Simulation summary

Crystal  System  Method  Remark  Mn character of the CBM [%]  Conduction-band-edge spin splitting ΔEc (minority − majority) [eV]
ZnO:Mn (P63mc, [Mn] = 1.2×10²¹ cm⁻³, 2.78% of Zn sites)  periodically doped with neutral impurities, r2SCAN cell parameters from before doping, excluding SOC  r2SCAN  not checked against measurements  1.2  0.038
R3m-phase InGaZnO4 doped on the In site at Mn/(Mn + In) = 11.1 at.% (1.4×10²¹ Mn atoms/cm³)  crystal with separate Ga and Zn layers, neutral dopants in a periodic supercell, undoped r2SCAN lattice parameters, without SOC  LAK on r2SCAN geometries  not checked against measurements  1.1  0.011